DFT results

Crystal; Symmetry; Functional; Enthalpy of formation [eV per atom]
Ag₂TiSnO₆; P2/m; r2SCAN+rVV10; -1.65
V₄MnNiIrSn; R3m; r2SCAN; -0.23